PET-OMAD-S (machine-learned potential) predicts that Ga3 Hf2 W1 (R-3m) (fixed Hf2WAl3 cell) has a lowest optical phonon frequency at Γ (imaginary shown as negative) of 64.29 1/cm. HSEsol predicts that ZrFeRhGa (F-43m) (-0.75% biaxial strain in the (001) plane) has a lowest optical phonon frequency at Γ (imaginary shown as negative) of 199.2 1/cm.